Simulation summary

compound, symmetry, theory, remark, formation enthalpy [eV per atom]
VZr2Te4, "C2/m, no. 12", DFT (r2SCAN), -, -0.9
Al2CaTe4, "P4/nbm, no. 125", DFT (r2SCAN), -, -0.9
NiRhMo2, "I4/mmm, no. 139", hybrid DFT (HSE06), doubtful: it includes the strain energy of another functional's geometry, 0.0
Sn2Zr4Hf2Ge, "Amm2, no. 38", DFT-PBEsol, -, -0.6
SnZnAsSb, "I2_12_12_1, no. 24", DFT (r2SCAN), -, -0.2
SnIn3Ag2Zr2, "Fmmm, no. 69", PET-OMat-S (machine-learned potential), -, -0.3
Ga4CaO7, "C2/c, no. 15", MS-PBEl, doubtful: it includes the strain energy of another functional's geometry, -2.1
Cu2ZnGa2Se4S, Cm, DFT (r2SCAN), -, -0.6
TaNb4ZrGe4, "P4/m, no. 83", MS-PBEl, doubtful: it includes the strain energy of another functional's geometry, -0.6
Ba2Au5Ag5, Pmmm, hybrid DFT (HSE06), -, -0.3
Al2SSe2, "Imm2, no. 44", DFT (r2SCAN), -, -1.1
ZrKSe2F, "P2_1/m, no. 11", DFT (LDA), doubtful: it includes the strain energy of another functional's geometry, -2.1
GaCuSc, "Pnma, no. 62", DFT (r2SCAN), -, -0.6
W4Zn3MgN8, "C2/m, no. 12", DFT (r2SCAN), -, -0.6
Po2S3O, Pn-3m, rSCAN, doubtful: it includes the strain energy of another functional's geometry, 0.1
InNbTi2, "Cmcm, no. 63", mBEEF, doubtful: it includes the strain energy of another functional's geometry, -0.2